First-principles data

* O vacancy close to the o-HfO$_2$(100)/a-SiO$_2$ heterointerface, 5.7 Å inside o-HfO$_2$ from interface #2, site with 3 Hf neighbours: TASK (remark: one site in one model; the same calculation in HSE06 missed its lab check) ε(+1/0) − E$_{VBM}$ (orthorhombic HfO$_2$) 3.70 eV, ε(0/-2) − E$_{VBM}$ (orthorhombic HfO$_2$) 4.89 eV
* amorphous oxide of In and Zn in the atomic ratio 5:1, In atom (bonded to 6 O; 2.69 Å from the defect) at interstitial H (charge +1; as a hydroxyl; nearest metals In at 2.7 Å, Zn at 2.7 Å, In at 2.8 Å, In at 2.9 Å and In at 3.2 Å): HSE06 on r²SCAN geometries (remark: such values missed their lab check, which had only other elements; a learned potential made the glass; includes a lasting rearrangement of the glass) ¹¹⁵In nuclear quadrupole coupling constant (C_Q) -187 MHz
* amorphous In-Zn oxide (In:Zn = 1:2), O atom (bonded to 2 In and 2 Zn; 3.70 Å from the defect) at an O vacancy with one H 4.2 Å away (charge -1; as H on metal; the missing O was bonded to 2 In and 2 Zn; the metals nearest to the vacant site are In at 1.6 Å, Zn at 2.0 Å, Zn at 2.5 Å, In at 3.1 Å and Zn at 3.3 Å): r2SCAN (remark: not checked against measurements; a learned potential made the glass; it may ionize in a larger cell; metals trap two of the electrons, and in HSE06 such forms are almost never as stable as charge +1; without the cell's charged background, about 0.2 eV higher per unit of positive charge; with the core hole its sign may differ) initial-state ΔBE(O 1s) vs. the O mean in the defect-free film -0.15 eV, initial-state oxygen 1s core-electron binding energy minus that of the same atom without the defect 0.10 eV
* bare GaN(10-10), ordered monolayer of the sulfonic acid C6H6O3S (R-SO3H → RSO3* + H*, R = phenyl, H* on a surface anion), 4.06 molecules per nm², 2 per cell: rev-vdW-DF2 mean molecule–substrate bond count 1.5 per molecule, mean d(O_mol–Ga_surf) 1.95 Å
* amorphous multicomponent oxide with In, Ga and Zn cations in a mole ratio of 10:1:1, In atom (bonded to 6 O at 2.07 to 2.39 Å), pristine, quenched model 5: HSE06 on r²SCAN geometries (remark: such values missed their lab check, which had only other elements; a learned potential made the glass) ¹¹⁵In nuclear quadrupole coupling constant (C_Q) -139 MHz
* the aqueous cleavage of the Si-O bond of Si(OSiH3)3-OH (a cluster model of SiO2) by water (helped by ethylenediamine), 3 further explicit waters, etchant at 1 mol/L, an alternative to the lowest path found, associative path: r²SCAN-D4/SMD//B3LYP-D4 (remark: this method missed its lab check) maximum Gibbs energy rise from the reactants or any minimum to a later transition state at 25 °C 55.6 kJ/mol
* amorphous multicomponent oxide with In, Ga and Zn cations in a mole ratio of 1:4:1, O atom (bonded to 2 In, 1 Ga and 1 Zn; 3.10 Å from the defect) at interstitial H (charge -1; as a hydroxyl; nearest metals Ga at 2.3 Å, Ga at 2.5 Å, Ga at 2.5 Å, Ga at 2.9 Å and In at 3.3 Å): r2SCAN (remark: not checked against measurements; a learned potential made the glass; metals trap two of the electrons, and in HSE06 such forms are almost never as stable as charge +1; includes a lasting rearrangement of the glass; without the cell's charged background, about 0.2 eV higher per unit of positive charge; with the core hole its sign may differ) initial-state ΔBE(O 1s) vs. the O mean in the defect-free film -0.14 eV, initial-state oxygen 1s core-electron binding energy minus that of the same atom without the defect 0.24 eV
* Ge dangling bond (backed by two Si and one Ge) with P in place of the Ge near the interface of SiO2 on relaxed Si0.25Ge0.75(001), 1.4 Å from interface 1 on the Si$_{0.25}$Ge$_{0.75}$ side: r2SCAN (remark: one site in one model; not checked against measurements) passivation reaction energy (negative if exothermic) exchanging atoms with black P and Ge (Fermi level at mid-gap of Si0.25Ge0.75) -1.02 eV